Calculated properties

compound	system	method	remark	binding energy to the surface (negative if bound) [eV]	E_f (vs. Ru(s), CH4(g), H2O(g), H2(g)) [eV]
Ru(chd)(CO)3 adsorbed on Al-terminated RuAl(100)	chd: 1,3-cyclohexadiene	optB88-vdW//rev-vdW-DF2	the same calculation in rev-vdW-DF2 missed its lab check; an adsorbed state has a lower form, perhaps behind a barrier	-1.41	10.28